1. MgAlInS2Te2 in C2, #5: PBEsol+D3(BJ) electron effective mass 0.26 electron masses
2. K2InBiBr6 in R3: DFT (r2SCAN) electron effective mass 0.56 electron masses
3. Cs2SiH6 in Fm-3m, #225, uniaxial strain ∥ [001]: -1%: GAM electron effective mass 0.45 electron masses
4. MgMn2SSe2 in Imm2: DFT (PBEsol) (remark: not the ground state) electron effective mass 2.45 electron masses
5. Pb2OSe in P4/nmm, #129: DFT (PBEsol) electron effective mass 0.21 electron masses
6. sodium hydrogen sulfide (NaHS) in Cmme, #67: DFT-LDA electron effective mass 0.38 electron masses
7. skippenite (Bi2Se2Te): BEEF-vdW electron effective mass 0.14 electron masses
8. In2PAs in Pm: mBJ electron effective mass 0.08 electron masses
9. K4Sn4As2SbP in Cm: DFT (r2SCAN) electron effective mass 0.13 electron masses
10. Mg2CuInSe4 in I-4, #82, external pressure of 6 GPa: GLLB-SC electron effective mass 0.19 electron masses
11. Rb2ZnF2I2 in I4/mmm: DFT (PBEsol) electron effective mass 0.38 electron masses
12. wurtzite gallium phosphide, shear strain of +1.5% between the [1-100] and [0001] directions: DFT (PBEsol) (remark: doubtful) electron effective mass 0.18 electron masses; vs measured: unstrained GaP (zincblende, F-43m): electron mass = 0.34 m_e
13. ordered CoPSe0.75S0.25 in R3, #146, same cell size and shape as Rh4P4Se3S: SCAN (remark: doubtful) electron effective mass 2.48 electron masses
14. LiCd2AlSe4 in I-4, #82: DFT-LDA electron effective mass 0.16 electron masses
15. InGa4Al2As7 in R3m, #160: DFT (r2SCAN) electron effective mass 0.06 electron masses
16. TeAsBr in C2/m, on the lattice of TeAsI: rev-vdW-DF2 electron effective mass 0.27 electron masses
17. C10H14O4Pt in P-1, #2, external pressure of 4 GPa: rVV10 (remark: doubtful) electron effective mass 2.47 electron masses
18. ordered NaTaSe1.5S0.5 in P3m1, #156: MS-B86bl electron effective mass 0.51 electron masses
19. Cs2NaSbO4 in I-4, #82: DFT (PBEsol) electron effective mass 0.45 electron masses
20. HfSnO4 in P-4m2, at 3 GPa: DFT (r2SCAN) electron effective mass 0.32 electron masses
21. Cu2B2SSe3 in C2, C2 order with 42% unlike pairs: DFT (r2SCAN) electron effective mass 0.42 electron masses
22. Rb5AuO2Se in P4/mmm, #123: DFT (r2SCAN) electron effective mass 0.94 electron masses
23. Li4CdN2 in C2/m, #12, +1.2% equibiaxial strain in (0001): r2SCAN+D4 (remark: doubtful) electron effective mass 0.62 electron masses
24. open-framework Si (Si24) in Cmcm: GFN1-xTB (tight binding) electron effective mass 0.40 electron masses; vs measured: Si (phase not stated): electron mass = 0.19 m_e (light electrons (smaller of two masses))
25. C3H6Cl6Si3 in P-1, #2, external pressure of 2 GPa: rev-vdW-DF2 (remark: doubtful) electron effective mass 2.10 electron masses
26. manganese(II) sulfide (MnS) in I-4m2, #119: DFT (r2SCAN) electron effective mass 1.64 electron masses
27. PbSnMgSe3 in I4mm: hybrid DFT (HSE06) electron effective mass 0.24 electron masses
28. In6WO12 in R-3, #148, uniaxial [0001] strain of +3.6%, laterally clamped: DFT (PBEsol) electron effective mass 0.22 electron masses
29. SnC2N2Te2 in P-1, #2: DFT-LDA electron effective mass 1.36 electron masses
30. C3H12AlN in R3m, #160, external pressure of 2 GPa: MGGAC (remark: doubtful) electron effective mass 1.60 electron masses
31. Li2ZnBr2I2 in P1, #1, uniaxial strain ∥ [010]: +1%: hybrid DFT (HSE06) electron effective mass 0.39 electron masses
32. YS2 in C2/m: r2SCAN+D3(BJ) electron effective mass 0.43 electron masses